crystal & space group & theory & E$_{form}$ [eV per atom] \\
\hline
LaAg5 & F-43m & DFT-PBEsol & -0.19 \\